DFT results

| crystal | space group | case | functional | remark | result |
|---|---|---|---|---|---|
| Cu2SrBaS2F2 | No. 99 | neutral S-site vacancy (site 2 of 2), 32 atoms per supercell | RS-DDH | - | theoretical largest energy gap near the Fermi level 2.742 eV; theoretical E_gap (HOMO-LUMO) 2.742 eV |
| InRuSc2 | No. 123 | - | PET-OMat-S (machine-learned potential) | - | E_f -0.6 eV atom⁻¹ |
| SrCaAg | C2/m | (010) surface, 8.7 Å film | r2SCAN | - | average DOS within approximately ±0.2 eV of the Fermi level 0.800 states/eV per atom |
| Pt8PdAl2 | C2/m | (100) surface, 13.3 Å film | r²SCAN+SOC | - | γ_surf 2.0 J/m² |
| NiPd4Fe4(110) surface | No. 139 | 11.4 Å thick film | HSEsol | doubtful: the cells may be in different spin or electronic states, so their differences needn't come from the stated change | average DOS within approximately ±0.2 eV of the Fermi level 0.327 states/eV per atom; DOS spin polarization near EF -29.55 % |
| NaKPH | No. 156 | - | PBEsol | - | E_f -0.3 eV atom⁻¹ |
| GaCsH4 | No. 62 | - | r2SCAN | - | a 10.02 Å; lattice constant b 5.871 Å; unit-cell parameter c 7.885 Å |
| Al4GaP4Sb | No. 5 | - | r²SCAN+D3(BJ) | - | mh* (harmonic average over directions) 0.382 m_0 |
| Sr2PbO4-type cadmium orthostannate | - | Ge dopant on a Cd site, substitution level 1/8 | PET-OMat-S (machine-learned potential) | - | substitutional energy 0.6 eV |
| MnCs2F2Cl4(100) surface | No. 139 | 13.8 Å thick film | PET-OMat-S (machine-learned potential) | - | γ_surf 0.1 J/m² |
| Ni3Fe2Mn | No. 12 | - | r2SCAN | - | E_f 0.0 eV atom⁻¹ |
| Ti2Mo2N3 | I4/mmm | - | MS-PBEl | - | average DOS within approximately ±0.4 eV of the Fermi level 0.399 states/eV per atom |